## orthorhombic ordered Mg₀.₂₅Cd₀.₇₅O (Cmmm, #65), ordered Immm structure
SevenNet-0 (machine-learned potential) results
configurational energy (Cmmm ordering taken as zero): 0.000 meV per atom

## Sr2Cu2Al (R-3m), -1.2% biaxial strain in the (0001) plane
hybrid DFT (HSE06) results
calculated bandgap: 0.0 eV

## wolframite-type NiWO₄, at a pressure of 6 GPa
DFT (r2SCAN) results
net spin moment: 0.3 Bohr magnetons per atom

## monoclinic Lu₂Si₂O₇ (C2/m, #12), strained +1.12% in shear between [001] and [010]
hybrid DFT (HSE06) results
mean nearest-neighbor separation: 1.731 angstrom
shortest bond length from Si to its first coordination sphere: 1.623 angstrom
maximum first-shell bond length around silicon: 1.632 angstrom

## NiAs-type ZrTe
LDA+SOC results
electronic DOS in a window of about ±0.2 eV centered on the Fermi energy: 0.415 states/eV per atom

## orthorhombic ordered Ta₁.₅Nb₀.₅WCu (Pmm2, #25)
r2SCAN+rVV10 results
electronic DOS in a window of about ±0.2 eV centered on the Fermi energy: 0.837 states/eV per atom

## rhombohedral ordered In₀.₈Al₀.₂P₀.₂Sb₀.₈ (R3m, #160)
rMS-RPBEl results
electronic DOS in a window of about ±0.2 eV centered on the Fermi energy: 0.037 states/eV per atom

## orthorhombic Na₂SnTe₃ (Cmc2₁, #36)
DFT (r2SCAN) results
theoretical density: 3.856 g/cm3
mean nearest-neighbor separation: 2.867 angstrom
a: 15.46 angstrom
lattice constant b: 8.969 angstrom
lattice constant c: 6.801 angstrom
mean distance d_avg of the 4 nearest atoms from the Na site: 3.185 angstrom